DFT results

Q: What does PBEsol on HSE06 bands give for p-type conduction in InS (No. 58) (remark: The mobility isn't shown to be converged with the carriers' mesh of wavevectors)?
A: The transport effective mass along the a axis at 300 K is 0.36 m_e, the 300 K effective mass for conductivity in the b direction is 1.2 m_e and the c-axis conductivity mass at 300 K is 0.68 m_e.